First-principles data

a shorted capacitor of wurtzite Ga0.67Sc0.33N (0001) between W-ended WN(0001) electrodes, 8 cation planes thick, ordered alloy with zigzag chains of the rarer cation, NiAs-type WN strained to fit the film, single domain, planes counted from the interface that the polarization points away from; r²SCAN+rVV10 (remark: not checked against measurements; an interface reacted); density of states at the Fermi level in cation plane 7 0.014 per eV per cation; density of states at the Fermi level in cation plane 8 0.083 per eV per cation
a shorted capacitor of tetragonal (P4mm) BaTiO3 (001) between Pt(001) electrodes, 17 cation planes thick, ending in BaO, fcc Pt strained to fit the film, abrupt single-domain model, with Pb in place of all the outermost cations at its top interface, polarized toward the top interface, planes counted from the interface that the polarization points away from; r²SCAN+rVV10 (remark: not checked against measurements); density of states at the Fermi level in cation plane 7 4.8e-07 per eV per cation; density of states at the Fermi level in cation plane 8 5.4e-06 per eV per cation; density of states at the Fermi level in cation plane 9 3.7e-08 per eV per cation; density of states at the Fermi level in cation plane 10 4.4e-06 per eV per cation; density of states at the Fermi level in cation plane 11 2.1e-07 per eV per cation; density of states at the Fermi level in cation plane 12 6.4e-05 per eV per cation
orthorhombic (Pca2_1) HfO$_2$(001) ferroelectric capacitor with Pt(110) electrodes at zero bias, 8 cation planes thick, fcc Pt strained to fit the film, abrupt single-domain model, polarization counted from cubic fluorite, polarized from bottom to top, with one O moved from the film's outermost layer into the electrode at the bottom interface, one per 79 Å², neutral cell, planes counted from the interface that the polarization points away from; r²SCAN+rVV10 (remark: not checked against measurements; the electrode is strained by up to 6.2%; an electrode reconstructed; the defect may be spread over several sites); density of states at the Fermi level in cation plane 7 0.0032 per eV per cation; density of states at the Fermi level in cation plane 8 0.043 per eV per cation
a shorted capacitor of wurtzite Al0.67Sc0.33N (0001) between W(110) electrodes, 8 cation planes thick, ordered alloy with zigzag chains of the rarer cation, bcc W strained to fit the film, abrupt single-domain model, with 1 N added for each outermost cation at its top interface, polarized toward the top interface, planes counted from the interface that the polarization points away from; r²SCAN+rVV10 (remark: not checked against measurements); density of states at the Fermi level in cation plane 7 0.0020 per eV per cation; density of states at the Fermi level in cation plane 8 0.016 per eV per cation
a shorted capacitor of tetragonal (P4mm) BaTiO3 (001) between V(001) electrodes, 17 cation planes thick, ending in BaO, bcc V strained to fit the film, started as one domain, polarity named as it started, planes counted from the interface that the polarization points away from; r²SCAN+rVV10 (remark: not checked against measurements; the electrode is strained by up to 5.9%; the film split into two opposed domains, so its polarization and field are only means); density of states at the Fermi level in cation plane 7 0.010 per eV per cation; density of states at the Fermi level in cation plane 8 0.94 per eV per cation; density of states at the Fermi level in cation plane 9 0.014 per eV per cation; density of states at the Fermi level in cation plane 10 1.2 per eV per cation; density of states at the Fermi level in cation plane 11 0.015 per eV per cation; density of states at the Fermi level in cation plane 12 0.98 per eV per cation
a shorted capacitor of tetragonal (P4mm) PbZr0.5Ti0.5O3 (001) between Pd(001) electrodes, 17 cation planes thick, ending in PbO, ordered alloy, fcc Pd strained to fit the film, single domain, planes counted from the interface that the polarization points away from; r²SCAN+rVV10 (remark: not checked against measurements; an interface reacted); density of states at the Fermi level in cation plane 7 3.2e-06 per eV per cation; density of states at the Fermi level in cation plane 8 2.3e-06 per eV per cation; density of states at the Fermi level in cation plane 9 1.9e-06 per eV per cation; density of states at the Fermi level in cation plane 10 2.7e-06 per eV per cation; density of states at the Fermi level in cation plane 11 1.5e-05 per eV per cation; density of states at the Fermi level in cation plane 12 4.5e-05 per eV per cation
orthorhombic (Pca2_1) HfO$_2$(001) ferroelectric capacitor with O-terminated IrO$_2$(100) electrodes at zero bias, 8 cation planes thick, rutile IrO2 strained to fit the film, abrupt single-domain model, polarization counted from cubic fluorite, polarized from bottom to top, with one O moved from the film's outermost layer into the electrode at the bottom interface, one per 79 Å², neutral cell, planes counted from the interface that the polarization points away from; r²SCAN+rVV10 (remark: not checked against measurements; the electrode is strained by up to 5.1%; the film became distorted at an interface); density of states at the Fermi level in cation plane 7 0.0030 per eV per cation; density of states at the Fermi level in cation plane 8 0.053 per eV per cation
a shorted capacitor of wurtzite Al0.67Sc0.33N (0001) between Ti-ended TiN(111) electrodes, 8 cation planes thick, ordered alloy with zigzag chains of the rarer cation, rock-salt TiN strained to fit the film, abrupt single-domain model, polarized from bottom to top, with one N vacancy in the layer of cation plane 3 from the bottom, one per 55 Å², neutral cell, planes counted from the interface that the polarization points away from; r²SCAN+rVV10 (remark: not checked against measurements; the electrode is strained by up to 5.6%); density of states at the Fermi level in cation plane 7 0.0055 per eV per cation; density of states at the Fermi level in cation plane 8 0.019 per eV per cation
shorted capacitor of wurtzite Al0.67Sc0.33N (0001) on Mo(110) and under Ru(0001), 8 cation planes thick, ordered alloy with zigzag chains of the rarer cation, bcc Mo and hcp Ru strained to fit the film, abrupt single-domain model, polarized away from the top interface, planes counted from the interface that the polarization points away from; r²SCAN+rVV10 (remark: not checked against measurements); density of states at the Fermi level in cation plane 7 0.011 per eV per cation; density of states at the Fermi level in cation plane 8 0.052 per eV per cation
orthorhombic (Pca2_1) ZrO$_2$(001) ferroelectric capacitor with Mo(110) electrodes at zero bias, 8 cation planes thick, bcc Mo strained to fit the film, abrupt single-domain model, polarization counted from cubic fluorite, polarized from bottom to top, with one O moved from the film's outermost layer into the electrode at the bottom interface, one per 80 Å², neutral cell, planes counted from the interface that the polarization points away from; r²SCAN+rVV10 (remark: not checked against measurements); density of states at the Fermi level in cation plane 7 0.0081 per eV per cation; density of states at the Fermi level in cation plane 8 0.16 per eV per cation
a shorted capacitor of polar (Pca21) HfO2 (001) between Mo(110) electrodes, 8 cation planes thick, bcc Mo strained to fit the film, abrupt single-domain model, polarization counted from cubic fluorite, with 1/2 O removed and 1/2 N added for each outermost cation at its top interface, polarized away from the top interface, planes counted from the interface that the polarization points away from; r²SCAN+rVV10 (remark: not checked against measurements); density of states at the Fermi level in cation plane 7 0.0071 per eV per cation; density of states at the Fermi level in cation plane 8 0.18 per eV per cation
orthorhombic (Pca2_1) Hf$_{0.5}$Zr$_{0.5}$O$_2$(001) ferroelectric capacitor with Ti-terminated TiN(111) electrodes at zero bias, 8 cation planes thick, ordered alloy, rock-salt TiN strained to fit the film, abrupt single-domain model, polarization counted from cubic fluorite, polarized from bottom to top, with one added H atom between cation planes 1 and 2 from the bottom, one per 79 Å², neutral cell, planes counted from the interface that the polarization points away from; r²SCAN+rVV10 (remark: not checked against measurements; the defect may be spread over several sites; the film became distorted at an interface); density of states at the Fermi level in cation plane 7 0.060 per eV per cation; density of states at the Fermi level in cation plane 8 0.33 per eV per cation
metal–ferroelectric–metal stack (P4mm PbZr$_{0.5}$Ti$_{0.5}$O$_3$ (001) film, TiC (001) electrodes, short-circuited), 16 cation planes thick, ending in (Zr,Ti)O2 below and PbO above, ordered alloy, rock-salt TiC strained to fit the film, abrupt single-domain model, polarized toward the top interface, planes counted from the interface that the polarization points away from; r²SCAN+rVV10 (remark: not checked against measurements; the electrode is strained by up to 7.7%); density of states at the Fermi level in cation plane 7 5.7e-07 per eV per cation; density of states at the Fermi level in cation plane 8 3.5e-06 per eV per cation; density of states at the Fermi level in cation plane 9 1.2e-05 per eV per cation; density of states at the Fermi level in cation plane 10 6.2e-05 per eV per cation; density of states at the Fermi level in cation plane 11 0.00060 per eV per cation; density of states at the Fermi level in cation plane 12 0.0014 per eV per cation